DFT results

Formula, System, Theory, Remark, Result
Si atom adsorbed on the Si-terminated (101) surface of WSi2 (space group C11b), "ideal cut, lowest-energy termination", PBEsol + transition-state theory with r²SCAN vibrations, the same calculation in r2SCAN missed its lab check on pure metals' adatoms; this ideal face wouldn't be stable in equilibrium, log10 of the defect diffusion coefficient in cm²/s at 300 °C perpendicular to [010] -7.6
La_Hf–V_O pair at the 180° (100) DW in polar o-phase HfO2 (Pca2_1), "with the tetragonal pattern reversed and the polar layers in register, charge +1, defect at (0, 0, 0) and (-0.25, -0.25, 0.25) of the non-polar parent's cell, 3-fold O site, one defect per 51 Å² of wall", HSE06 on r²SCAN+rVV10 geometries, "not checked against measurements; uncorrected for its images' field, which can attract the wall", magnitude of the defect energy difference between the two domains 0.002 eV
single cobalt solute atom on a substitutional site 4.6 Å below the (10-10) surface of ruthenium, -, rev-vdW-DF2, a lower magnetic state may have been missed, vertical offset of Co above the highest atoms of the clean substrate -4.61 angstrom; off-centre displacement of the cobalt atom 0.02 angstrom; distance between Co and the closest Ru atom 2.62 angstrom; net Bader charge of Co 0.07 e; largest atomic displacement in the host lattice 0.04 angstrom
boron-doped TiO2 anatase with interstitial hydrogen (1 B in place of Ti and 1 H_int in 16 formula units), "lowest arrangement found, stress-free, space group P1, the ideal anatase cell's axes a ≤ b", r²SCAN+rVV10, this method missed its lab check, frequency of the a-polarised soft phonon 261 cm^-1; soft-mode wavenumber along b 262 cm^-1; frequency of the soft mode polarized along c 337 cm^-1; soft-mode dielectric strength normalised to the sum over all polar phonons (E ∥ a) 0.39; soft-mode share of the b-axis lattice permittivity 0.22; fraction of the c-axis ionic permittivity due to the soft mode 0.36
"Si0.5Ge0.5(100) with OH on the Si atom and H on the Ge atom of every dimer, alternating sides along the row", "band of the rock of CH3 bonded to Si (the highest in wavenumber of 3 such; 3 modes per cell) at the reacting site after the step O-H* + SiMe3(NMe2) → O-SiMe3* + HNMe2, 1.2 nm² cell", rev-vdW-DF2, one random arrangement of the alloy; the product may have lower forms, intensity-weighted harmonic frequency ΣI_iω_i/ΣI_i 845 cm^-1
amorphous In-Ga oxide (In:Ga = 2:1), "O atom (neighbours In at 2.15 Å (which has 5 O), In at 2.21 Å (5 O), In at 2.22 Å (5 O), In at 2.38 Å (6 O); 2.33 Å from the defect) at an O vacancy (charge 0; the missing O was bonded to 2 In and 1 Ga; nearest metals Ga at 1.6 Å, In at 2.0 Å, In at 2.6 Å, In at 3.1 Å and In at 3.4 Å)", LAK on r²SCAN geometries, such values missed their lab check; a learned potential made the glass, oxygen-17 quadrupolar coupling C_Q 2.20 MHz; electric-field-gradient (EFG) asymmetry η 0.78
MnCl2(10-14) slab, "reaction Mn* + 2 Cl* + 2 HI(g) → Mn vacancy + MnI2(g) + 2 HCl(g) at a top Mn atom (originally bonded to 5 Cl), 1.58 nm² cell", RPBE//r²SCAN+rVV10, r2SCAN+rVV10 missed its lab check on which materials etch, energy change of the overall reaction per etched atom 0.84 eV
pristine bixbyite Y2O3(111) surface, "reaction Y(CH3COO)2* + CH3COOH(g) → Y(CH3COO)3* + H* (on O) at a top Y atom (originally bonded to 5 O), 1.94 nm² cell", HSE06-D3(BJ)//r²SCAN+rVV10, not checked against measurements; a state may be metastable, reaction energy of the ligand uptake step -2.64 eV
the product complex of the gas-phase silylation Pt(acac)2 + SiH2Cl2 → Pt(SiHCl2)(acac) + Hacac, "singlet; Hacac: acetylacetone (enol), acac: acetylacetonate", PBE0-D3(BJ)//ωB97X-D3(BJ), not checked against measurements, enthalpy relative to the separated reactants at 298 K -58.1 kJ/mol
"hydroxylated rutile SnO2(110), with 4.7 terminal OH and 4.7 bridging OH per nm²", "Ti atom (in Cl3Ti; bonded to 3 Cl, and to 2 O of the surface) of the adsorbed product of the step O-H* + TiCl4 → O-TiCl3* + HCl, coverage 0.78 per nm²", r²SCAN ΔSCF on r²SCAN+rVV10 geometries, "its lab check passed, but had no case like this; its calibration, in a metal, may not carry over; the product may have lower forms; less sure for a transition metal in a compound", "Ti 2p3/2 core-level binding energy (CLBE, from the surface's pre-adsorption vacuum level, aligned to one measured peak) 462.80 eV"
amorphous form of InGaZnO4, "H atom (neighbours Zn at 1.65 Å (which has 3 O), Ga at 1.73 Å (3 O); nearest O at 2.48 and 2.84 Å) at an O vacancy holding one H (charge 0; as H on metal; the missing O was bonded to 2 Ga and 1 Zn; nearest metals Ga at 1.7 Å, Ga at 1.8 Å, Zn at 2.0 Å, Zn at 3.8 Å and In at 3.8 Å)", LAK on r²SCAN geometries, not checked against measurements; a learned potential made the glass; it may ionize in a larger cell; this form is never the stable one in HSE06, ¹H isotropic hyperfine parameter a 237 MHz; smallest-magnitude eigenvalue of the ¹H hyperfine matrix 234 MHz; A_mid(¹H) (hyperfine principal value of intermediate magnitude) 236 MHz; ¹H A-tensor principal value (largest by absolute value) 242 MHz
rutile TiO2 with 1 Er for Ti and 1 interstitial H in 16 formula units, "lowest arrangement found, stress-free, space group P1", DD-PBE0 on r²SCAN+rVV10 geometries, not checked against measurements; the rutile cell can't hold a distortion that may lower it; 4f levels left out, calculated electronic band gap 3.19 eV